gaseous bis(1-dimethylamino-2-methyl-2-propoxo)nickel (Ni(dmamp)2), Ni atom (bonded to 2 O and 2 N), isolated gas-phase molecule by r2SCAN+rVV10 => bond distance R(Ni–O) 1.83 Å, bond distance R(Ni–N) 1.92 Å